First-principles data

Calculations on an O atom (bonded to 2 In and 2 Ga at 1.87 to 2.28 Å) in a-InGaZnO4 (cooling rate 270 K/ps) (defect-free quenched configuration #7) with HSE06 on r2SCAN geometries (remark: such values missed their lab check; a learned potential made the glass) yield a quadrupole coupling C_Q of ¹⁷O of 3.21 MHz.